Calculated properties

RPBE//rev-vdW-DF2 gives the decomposition of surface-bound CHCHCCH to surface-bound CHCCHC and hydrogen adatom on Ru(10-15) (remark: not checked against measurements) a reaction energy with each species adsorbed separately of -0.20 eV.